Computed values

compound, symmetry, case, method, remark, result
In3NPAs, #156, -, PBEsol, -, lattice constant a 3.976 Å; lattice constant c 9.947 Å; density 5.661 g/cm³; mean distance to the nearest neighbour 2.375 Å; shortest distance between two atoms 2.165 Å
HfTi2N3, Immm, "(001) surface, 4.6 Å film", PBEsol, -, mean distance to the nearest neighbour 2.102 Å; distance between the film's outermost nuclei 3.076 Å; shortest distance between two atoms 2.039 Å
AlCl3, C2/m, "sheet, 2 layers", PBE+D3, -, calculated band gap 5.33 eV
InGaAl3As5, R3m, "Ge substituting for Al (site 3 of 3), 1 in 12", r2SCAN+SOC, doubtful: it includes the strain energy of another functional's geometry, substitution energy 2.00 eV
TiCoSi, P31m, "neutral O interstitial, 27-atom cell, from the pure elements", PBE, -, defect formation energy -0.19 eV
cubic SrTiO3, #221, "lead substitutional on strontium, 1-in-8 replacement", AM05, doubtful: it includes the strain energy of another functional's geometry, substitution energy 4.59 eV
ScGe2SbTe5, P3m1, "neutral Sb vacancy, 36-atom cell", r2SCAN+rVV10, -, mean outward shift of the defect site's first shell of neighbours -0.068 Å; largest shift of a host atom 0.254 Å
CrMoN2, P63/mmc, -, PBEsol, -, density of states within about 0.4 eV of the Fermi level 0.606 states/eV per atom
TaNbO3, #8, -, PBEsol, "doubtful: the average over energy may be far from the value at the Fermi level itself, and can even change the other way", density of states within about 0.4 eV of the Fermi level 0.232 states/eV per atom
Tl, -, "slab cut parallel to the (0001) plane, approximately 14 Å thick", PBE, -, work function 3.49 eV
RuCuAl, #69, "neutral copper vacancy, 24 atoms/cell", PBEsol, -, density of states within about 0.4 eV of the Fermi level 0.623 states/eV per atom
Li4PbSe2I2, #123, "neutral lead vacancy, 36-atom supercell, elemental reference states", PBEsol, -, defect formation energy 2.55 eV
Ta2Nb4O15, #8, -, WC, doubtful: it includes the strain energy of another functional's geometry, energy of formation -2.73 eV/atom
ZnCdHg2I8, #121, -, PET-OMAD-S+D3(BJ) (machine-learned potential), -, energy of formation -0.72 eV/atom
(001) Hf2TiCN2 surface, #139, 20.6 Å thick film, PBE, -, mean distance to the nearest neighbour 2.200 Å; distance between the film's outermost nuclei 18.28 Å; shortest distance between two atoms 2.120 Å
hexagonal-diamond Ge, P63/mmc, "(0001) surface, 6.6 Å film, hydrogen-capped", r2SCAN, -, ionization energy 4.59 eV
ordered PtGe0.5Si0.5, #31, -, PBEsol, doubtful: it includes the strain energy of another functional's geometry, energy of formation -0.60 eV/atom
(110) PdNiZn2 surface, #47, 6.5 Å thick film, r2SCAN, doubtful: it includes the strain energy of another functional's geometry, surface energy 1.49 J/m2
LaFe2Ir2As12, #12, -, PET-OMat-S (machine-learned potential), -, energy of formation -0.47 eV/atom
(11-20) ordered ZnS0.5Se0.5 surface, #156, 5.8 Å thick film, r2SCAN+D3(BJ), -, calculated band gap 3.05 eV
(001) scheelite-type YAsO4 surface, #88, 8.4 Å thick film, r2SCAN, -, surface energy 0.92 J/m2
InGaAl2N4, Cm, "(010) surface, 4.8 Å film", LDA, -, electron affinity 4.53 eV
(110) tetragonal LaC2 surface, #139, 11.2 Å thick film, PBE, -, density of states within about 0.2 eV of the Fermi level 0.368 states/eV per atom
(11-20) ordered Mg0.5Zn0.5Se surface, #160, 8.2 Å thick film, PBEsol, -, electron affinity 3.72 eV